Simulation summary

PET-OMat-S (machine-learned potential) gives Ti2W2Ru in I4/mmm a bulk modulus K of 212 GPa. PET-OMat-S+D3(BJ) (machine-learned potential) predicts that ordered AlP0.4Sb0.6 in I-4m2 has a bulk modulus K of 65 GPa. PET-OMAD-S+D3(BJ) (machine-learned potential) gives BaSrCa2S4 in Cmmm a bulk modulus K of 60 GPa. PET-OMat-S (machine-learned potential) predicts that Mg2LaInSi in I4mm has a bulk modulus K of 55 GPa. DFT (PBEsol) gives CaMgLi in I4mm a bulk modulus K of 22 GPa. DFT (PBEsol) predicts that MgHg2Zn5Se8 in P3m1 has a bulk modulus K of 58 GPa. DFT (PBEsol) predicts that InGa4BSb6 in P3m1 has a bulk modulus K of 53 GPa. DFT (PBEsol) gives Sr2Zn3HgAl4 in Amm2 a bulk modulus K of 63 GPa. DFT (PBEsol) gives ZrRu2Ge in P4/mmm a bulk modulus K of 223 GPa. DFT (PBEsol) predicts that Al6P5As in P-4m2 has a bulk modulus K of 84 GPa. DFT (PBEsol) predicts that Sc3Ti3Ru2Al4 in I4/mmm has a bulk modulus K of 120 GPa. DFT (PBEsol) gives BaCd2AgSi in I4mm a bulk modulus K of 59 GPa. EAM (force field) gives AgCu3Pt2 in P3m1 a bulk modulus K of 145 GPa. MACE-MPA-0 (machine-learned potential) predicts that SrHfPd2 in P4/mmm has a bulk modulus K of 66 GPa. hybrid DFT (HSE06) predicts that BaMg2Cu2 in I4/mmm has a bulk modulus K of 35 GPa. PET-OMat-S+D3(BJ) (machine-learned potential) predicts that TiSHI in R3m has a bulk modulus K of 56 GPa. hybrid DFT (HSE06) gives LuZr3In2 in P-3m1 a bulk modulus K of 90 GPa. DFT (r2SCAN) predicts that Os2O5 in C2/m has a bulk modulus K of 144 GPa. MACE-MPA-0+D3(BJ) (machine-learned potential) predicts that Ba3HfZrSnO9 in P3m1 has a bulk modulus K of 152 GPa. DFT (PBEsol) gives CaMgZnAl in F-43m a bulk modulus K of 46 GPa. PET-OMat-S (machine-learned potential) gives Sr2Mg2HfScAu4 in C222 a bulk modulus K of 57 GPa. rVV10 gives Sn2HfS2Se4 in P3m1 a bulk modulus K of 35 GPa. hybrid DFT (HSE06) gives ScHfRuFe in F-43m a bulk modulus K of 167 GPa. DFT (LDA) predicts that MoPtAl2 in P4/mmm has a bulk modulus K of 205 GPa.